First-principles data

Within PBE, InPd3Se2Tl (R-3m) is found to have a ΔEf of -0.39 eV atom⁻¹.

Cs2O2 (Immm) was studied in HSE06, of the electrons alone, at long wavelengths, where its double refraction equals 0.009 and its index of refraction (n) equals 1.662.

Within HSE06, antifluorite K2Se is found to have a calculated Eg^dir of 3.20 eV.

Na3TbCl6 (R3) was studied in r²SCAN, of the electrons alone, at long wavelengths, where its index of refraction (n) equals 1.600 and its double refraction equals 0.001.

YTaC2 (R-3m) was studied in phonons alone in r²SCAN, at 300 K, where its electron mean free path λ at 300 K (r2SCAN) equals 8.6 nm.

MgRu2Si2 (I4/mmm) was studied in r2SCAN, where its calculated electronic band gap equals 0.00 eV.

Within r2SCAN, Li2NiRu3Si2 (P-4m2) (wavelength: 633, thickness: 10) is found to have a metric chroma (C*) of 14, a flat-surface absorptance averaged over the solar spectrum of 31 %, a visible light transmittance of a film 10 nm thick of 40 %, a width of the hyperbolic energy window of 0.00 eV and a difference in %R between polarizations (λ = 633 nm) of 1 points.

Within r²SCAN+D4, CuI (P-3m1) (no spin) is found to have a density of 5.96 g/cm³. In experiments on CuI (marshite, F-43m), the density is 5.63 g/cm³.

HfMg6O8 (Fm-3m) was studied in r2SCAN (remark: without LO-TO splitting), where its ω_max(Γ) equals 698 1/cm.

C6F6Na4O12Sn4 (P-1) was studied in HSE06, where its calculated electronic band gap equals 3.36 eV.

Within r²SCAN, from the Fermi surface, Ba3Bi2Pd2S (R-3m) is found to have a direction-averaged plasma frequency of 3.39 eV.

Within HSE06, AuCu2Se4V (P-42m) is found to have a calculated electronic band gap of 1.39 eV.

AsAuMg (P4/nmm) was studied in r²SCAN with spin-orbit coupling, where its r2SCAN+SOC band gap equals 0.00 eV and its r2SCAN topological gap equals 0.00 eV.

Within PBE, CuITeZn (R3m) is found to have a density of 5.48 g/cm³, a ΔE vs. competing phases of 63 meV atom⁻¹ and a cohesive energy of the solid of 2.39 eV atom⁻¹.

LiNaO4S (I-4) was studied in r2SCAN, where its density equals 2.22 g/cm³, its ΔE vs. competing phases equals 23 meV atom⁻¹ and its cohesive energy of the solid equals 4.41 eV atom⁻¹. Experimentally, LiNaO4S (hexagonal, P31c) has a density of 2.54 g/cm³.

F3OSb (P-1) was studied in rev-vdW-DF2, where its atomic volume equals 13.9 Å^3/atom.